DFT results

GGA-PBEsol run on orthorhombic ordered Hf₁.₅Zr₁.₅SiO₈ [F222] finished: ΔE_mix vs. P-43m Zr₃SiO₈ and P-43m Hf₃SiO₈ = 0.674 meV per atom
LAK run on tetragonal ordered Hf₂.₅Zr₀.₅SiO₈ [I-4m2] (remark: doubtful: it includes the strain energy of another functional's geometry) finished: ΔE_mix vs. P-43m Zr₃SiO₈ and P-43m Hf₃SiO₈ = 0.492 meV per atom